DFT results

Sr3Ga2Ge4O14 (C2, No. 5) by Boltzmann equation in r2SCAN => wave-like tunneling fraction of the lattice thermal conductivity at 300 K from the Boltzmann transport equation with r2SCAN 26.81 %, max-to-min anisotropy ratio of the phonon thermal conductivity at 300 K from r²SCAN BTE calculations 1.66, r2SCAN BTE phonon thermal conductivity κ_ph in the direction of poorest heat conduction at 300 K 1.49 W/mK, average frequency-normalised phonon linewidth at 300 K (Boltzmann transport, r2SCAN) 2.90 %, Tr(κ_L)/3 at 300 K from DFT (r2SCAN) and the Boltzmann transport equation 1.92 W/mK, direction-averaged κ_L (r2SCAN, 300 K, 20 nm grains) 1.32 W/mK
La3ScO6 (R-3, No. 148) by Boltzmann equation in r2SCAN => wave-like tunneling fraction of the lattice thermal conductivity at 300 K from the Boltzmann transport equation with r2SCAN 7.84 %, max-to-min anisotropy ratio of the phonon thermal conductivity at 300 K from r²SCAN BTE calculations 1.14, lowest directional κ_L at 300 K (r2SCAN) 4.90 W/mK, average frequency-normalised phonon linewidth at 300 K (Boltzmann transport, r2SCAN) 2.72 %, Tr(κ_L)/3 at 300 K from DFT (r2SCAN) and the Boltzmann transport equation 5.35 W/mK
ZnAl2Se4 (Fd-3m) by Boltzmann equation in r2SCAN => wave-like tunneling fraction of the lattice thermal conductivity at 300 K from the Boltzmann transport equation with r2SCAN 5.18 %, max-to-min anisotropy ratio of the phonon thermal conductivity at 300 K from r²SCAN BTE calculations 1.00, lowest directional κ_L at 300 K (r2SCAN) 8.10 W/mK, average frequency-normalised phonon linewidth at 300 K (Boltzmann transport, r2SCAN) 1.90 %, Tr(κ_L)/3 at 300 K from DFT (r2SCAN) and the Boltzmann transport equation 8.15 W/mK
MgBeSi2P4 (I-4, No. 82) by Boltzmann equation in r2SCAN => wave-like tunneling fraction of the lattice thermal conductivity at 300 K from the Boltzmann transport equation with r2SCAN 0.25 %, max-to-min anisotropy ratio of the phonon thermal conductivity at 300 K from r²SCAN BTE calculations 1.03, r2SCAN BTE phonon thermal conductivity κ_ph in the direction of poorest heat conduction at 300 K 35.91 W/mK, mean phonon Γ/ω (r2SCAN, 300 K) 0.4 %, Tr(κ_L)/3 at 300 K from DFT (r2SCAN) and the Boltzmann transport equation 36.30 W/mK
ordered Sr0.5Ca0.5TiGeO5 (P2_1, No. 4) by Boltzmann equation in r2SCAN => wave-like tunneling fraction of the lattice thermal conductivity at 300 K from the Boltzmann transport equation with r2SCAN 24.21 %, max-to-min anisotropy ratio of the phonon thermal conductivity at 300 K from r²SCAN BTE calculations 1.30, lowest directional κ_L at 300 K (r2SCAN) 2.86 W/mK, average frequency-normalised phonon linewidth at 300 K (Boltzmann transport, r2SCAN) 2.80 %, Tr(κ_L)/3 at 300 K from DFT (r2SCAN) and the Boltzmann transport equation 3.28 W/mK
Al6C3N2 (R-3m) by Boltzmann equation in r2SCAN => wave-like tunneling fraction of the lattice thermal conductivity at 300 K from the Boltzmann transport equation with r2SCAN 0.89 %, mean phonon Γ/ω (r2SCAN, 300 K) 0.7 %
ScGaO3 (P6_3cm, No. 185) by Boltzmann equation in r2SCAN => wave-like tunneling fraction of the lattice thermal conductivity at 300 K from the Boltzmann transport equation with r2SCAN 6.24 %, max-to-min anisotropy ratio of the phonon thermal conductivity at 300 K from r²SCAN BTE calculations 1.04, r2SCAN BTE phonon thermal conductivity κ_ph in the direction of poorest heat conduction at 300 K 12.85 W/mK, average frequency-normalised phonon linewidth at 300 K (Boltzmann transport, r2SCAN) 1.74 %, isotropic average of the lattice thermal conductivity at 300 K at the r2SCAN level 13.03 W/mK
Ag2CdSiSeS3 (Cm, No. 8) by Boltzmann equation in r2SCAN => wave-like tunneling fraction of the lattice thermal conductivity at 300 K from the Boltzmann transport equation with r2SCAN 23.75 %, max-to-min anisotropy ratio of the phonon thermal conductivity at 300 K from r²SCAN BTE calculations 1.30, r2SCAN BTE phonon thermal conductivity κ_ph in the direction of poorest heat conduction at 300 K 0.45 W/mK, average frequency-normalised phonon linewidth at 300 K (Boltzmann transport, r2SCAN) 6.41 %, Tr(κ_L)/3 at 300 K from DFT (r2SCAN) and the Boltzmann transport equation 0.53 W/mK
ilmenite-type ZnTiO3 (R-3, No. 148) by Boltzmann equation in r2SCAN => wave-like tunneling fraction of the lattice thermal conductivity at 300 K from the Boltzmann transport equation with r2SCAN 9.24 %, max-to-min anisotropy ratio of the phonon thermal conductivity at 300 K from r²SCAN BTE calculations 1.23, r2SCAN BTE phonon thermal conductivity κ_ph in the direction of poorest heat conduction at 300 K 5.23 W/mK, average frequency-normalised phonon linewidth at 300 K (Boltzmann transport, r2SCAN) 3.19 %, Tr(κ_L)/3 at 300 K from DFT (r2SCAN) and the Boltzmann transport equation 6.04 W/mK
ordered SrSe0.25S0.75 (C2/m, No. 12) by Boltzmann equation in r2SCAN+rVV10 => wave-like tunneling fraction of the lattice thermal conductivity at 300 K from the Boltzmann transport equation with r2SCAN 2.00 %, max-to-min anisotropy ratio of the phonon thermal conductivity at 300 K from r²SCAN BTE calculations 1.20, r2SCAN BTE phonon thermal conductivity κ_ph in the direction of poorest heat conduction at 300 K 6.73 W/mK, average frequency-normalised phonon linewidth at 300 K (Boltzmann transport, r2SCAN) 1.00 %, Tr(κ_L)/3 at 300 K from DFT (r2SCAN) and the Boltzmann transport equation 7.46 W/mK
PS2 (P2_1, No. 4) by Boltzmann equation in r2SCAN+rVV10 => wave-like tunneling fraction of the lattice thermal conductivity at 300 K from the Boltzmann transport equation with r2SCAN 6.72 %, max-to-min anisotropy ratio of the phonon thermal conductivity at 300 K from r²SCAN BTE calculations 2.31, r2SCAN BTE phonon thermal conductivity κ_ph in the direction of poorest heat conduction at 300 K 0.97 W/mK, average frequency-normalised phonon linewidth at 300 K (Boltzmann transport, r2SCAN) 1.43 %, Tr(κ_L)/3 at 300 K from DFT (r2SCAN) and the Boltzmann transport equation 1.49 W/mK
Cu2ZnSiSe3S (Cm) by Boltzmann equation in r2SCAN => wave-like tunneling fraction of the lattice thermal conductivity at 300 K from the Boltzmann transport equation with r2SCAN 2.02 %, max-to-min anisotropy ratio of the phonon thermal conductivity at 300 K from r²SCAN BTE calculations 1.04, r2SCAN BTE phonon thermal conductivity κ_ph in the direction of poorest heat conduction at 300 K 5.22 W/mK, average frequency-normalised phonon linewidth at 300 K (Boltzmann transport, r2SCAN) 2.39 %, Tr(κ_L)/3 at 300 K from DFT (r2SCAN) and the Boltzmann transport equation 5.29 W/mK